Simulation summary

Within r²SCAN, the (-112) surface of TaWFeCoGeSi (space group P1) (no spin) (remark: may be polar) is found to have a surface energy per unit area of 2.71 J/m².
LiCuCdSiSe2S2 (space group C2) was studied in r²SCAN+rVV10, where its E_form equals -0.79 eV/atom.
Within r²SCAN, LaPt3Ga4 (space group P4/mmm, no. 123) is found to have an E_form of -0.89 eV/atom.
Within r²SCAN, the (01-15) surface of Nd2Ni2S (space group R-3m) (remark: on (01−15), next to Nd and Ni, at a higher saddle than the lowest, with the bond at 1.78 Å) is found to have an energy of the N2 dissociation transition state with the r2SCAN functional of 0.11 eV.
InTa2S4 (space group Pmm2, no. 25) was studied in r²SCAN, where its density equals 6.51 g cm⁻³, its E_hull (compound itself excluded from the hull) equals 18 meV/atom, its atomization energy per atom equals 5.39 eV/atom and its DOS(EF) equals 0.36 per eV per atom.
the Na2Ca11Mg21Pt2O36 (111) surface (space group Cm, no. 8) was studied in r²SCAN (remark: perhaps lowered by a distortion), where its surface energy per unit area equals 1.65 J/m².
Within LDA against the same mixture relaxed again, C15 ThIr2 (compare: mixture) is found to have a formation energy with respect to competing phases (LDA) of -37 meV/atom.
Within r²SCAN, Nb2PSe2 (space group P63/mmc) is found to have an E_form of -1.03 eV/atom.
Mg8InTe6Se3 (space group P1, no. 1) was studied in HSEsol, where its V/N equals 30.8 Å³/atom.
Within r²SCAN+rVV10, Mg8MoCd8Sn15As32 (space group P-4, no. 81) is found to have a V/N of 27.5 Å³/atom.
Within r²SCAN, Nb2O5 (space group C2/c) is found to have a calculated electronic band gap of 2.65 eV. When Nb2O5 (phase not stated) is measured, the band gap is 3.4 eV (n-type).
Al3AsS3 (space group Pmm2, no. 25) was studied in HSE06, where its p-type Fermi surface complexity factor calculated with the HSE06 hybrid functional equals 2.9, its HSE06 hole effective mass along the lightest direction equals 0.33 m0, its HSE06-calculated hole mass mh along the highest-mass direction equals 11.92 m0, its minimum vertical separation between the two highest valence bands near the VBM (HSE06) equals 0.09 eV, its assured Nv*K* for holes (HSE06) equals 2.6 and its assured HSE06 hole DOS effective mass equals 1.47 m0.
Within r²SCAN, Ba3GeO (space group R-3, no. 148) is found to have an E_form of -1.29 eV/atom.
Pt19Ag6Au5B4 (space group Pm, no. 6) was studied in r²SCAN, where its E_hull (compound itself excluded from the hull) equals 41 meV/atom and its DOS(EF) equals 0.35 per eV per atom.
Within BEEF-vdW, on RPBE's structures, the (111) surface of Pd6Sn2B (space group Fm-3m) (slab: large) is found to have an energy of adsorption Ead of hydrogen at the BEEF-vdW level of -0.25 eV, an energy of adsorption Ead of sulfur at the BEEF-vdW level of -0.89 eV and a ΔE_H* − ΔE_S* from BEEF-vdW of 0.64 eV.
Within r²SCAN+D4, La7O8Te2 (space group I4/mmm) is found to have a density of 5.74 g cm⁻³, an E_hull (compound itself excluded from the hull) of 106 meV/atom and a DOS(EF) of 0.08 per eV per atom.
LiP3H2 (space group P21/c, no. 14) was studied in r²SCAN, where its density equals 1.60 g cm⁻³, its E_hull (compound itself excluded from the hull) equals 46 meV/atom and its atomization energy per atom equals 2.95 eV/atom.
the Ti3Al7 (001) surface (space group C2/m, no. 12) was studied in PET-MAD, where its MLIP molecular adsorption energy of N2 (MLIP-relaxed structures) equals -0.65 eV.
Within r²SCAN, the Ti2CO (101) surface (space group I41/amd, no. 141) is found to have a surface energy per unit area of 1.82 J/m².
NiPdP4 (space group P-1, no. 2) was studied in r²SCAN+rVV10, where its density equals 5.13 g cm⁻³, its E_hull (compound itself excluded from the hull) equals 27 meV/atom and its atomization energy per atom equals 4.37 eV/atom.
Within r²SCAN+rVV10, the BeSc2Te4 (001) surface (space group Pnma, no. 62) is found to have a surface energy per unit area of 0.56 J/m².
Within G0W0@r²SCAN (with r²SCAN's spin-orbit coupling added), MgSe (space group P63/mmc, no. 194) is found to have a calculated direct bandgap Eg,dir (G0W0 with SOC) of 4.10 eV and a lowest direct bandgap relative to the fundamental bandgap (one-shot GW with spin-orbit interaction) of 0.37 eV.
Within r²SCAN, NaO2 (space group Cmcm) is found to have a modulus of rigidity of 28 GPa and a modulus of elasticity in tension of 70 GPa.
Within r²SCAN, the MnRhP (0001) surface (space group P-62m, no. 189) is found to have a surface energy per unit area of 1.70 J/m².
Within the study of adsorption in HSE06 (starting from r²SCAN's structures), the BaPbBiSbO6 (001) surface (space group P21, no. 4) (slab: large) (remark: at this coverage) is found to have a HSE06 adsorption energy of H of 0.24 eV.
Within r²SCAN, Zr3CuBe5 (space group P-62m, no. 189) is found to have an E_form of -0.17 eV/atom.
Within r²SCAN, the ZnZrF6 (01-12) surface (space group R-3, no. 148) is found to have a ΔE_ads(CO) with the XC functional of this run of -0.32 eV.
Ba5Sc2Nb14O23F2 (space group I4/mmm, no. 139) was studied in r²SCAN, where its V/N equals 13.8 Å³/atom.
Within r²SCAN, a neutral oxygen vacancy in Ag2TeO4 (space group Fd-3m, no. 227) (O-rich) is found to have a formation enthalpy of 0.51 eV.
the PdTe3 (0001) surface (space group P63mc, no. 186) was studied in r²SCAN+rVV10, where its surface energy per unit area equals 0.26 J/m².
the Sc5Bi3 (0001) surface (space group P63/mcm, no. 193) was studied in r²SCAN+rVV10, where its work function φ equals 2.98 eV.
Within r²SCAN, Zr2IrPtAuHg (space group Amm2) is found to have a magnetization M of 0.00 μ_B/atom.